Simulation summary

* Ba3BiP in No. 62: r²SCAN+rVV10 m*_DOS (electrons) 0.22 m_0, Nc at room temperature 2.6e+18 cm^-3, energy separation to the next conduction band 0.43 eV, effective mass of holes 1.6 m_0, valence band DOS mass 2.2 m_0, 300 K effective density of valence-band states NV 8e+19 cm^-3